DFT results

1. free-standing brookite TiO2 nanosheet with (111) faces and 4 cation layers, indexed on a 9.2 × 5.4 × 5.1 Å cell, with 4 H2O taken up on each face per 74 Å² cell: r2SCAN on r2SCAN+rVV10 geometries (remark: not checked against measurements; these methods wrongly put other TiO2 phases below rutile) energy relative to the bulk rutile (P42/mnm) phase and free H2O at 0 K -36.1 meV per cation, energy of the crystal that it was cut from relative to the bulk rutile (P42/mnm) phase -28.7 meV per cation